GeSiC2 in P3m1, +2% (0001) biaxial strain, out-of-plane dimension fixed; GW (G₀W₀@PBEsol); calculated lowest direct band-gap energy E_dir: 3.885 eV
antifluorite Mg2Ge in Fm-3m; GW (G₀W₀@PBE); calculated lowest direct band-gap energy E_dir: 1.594 eV; vs lab value: smallest direct gap = 1.6 eV (fluorite, Γ15 to Γ1 transition, from optical spectra)
Sc6InN7 in Immm, -4.5% uniaxial strain along [010]; AM05 (remark: doubtful: the gap is so narrow that the bands may be crossed or inverted); calculated lowest direct band-gap energy E_dir: 0.148 eV
Ge7Si5 in Cm; HSE06@PBE; calculated lowest direct band-gap energy E_dir: 1.240 eV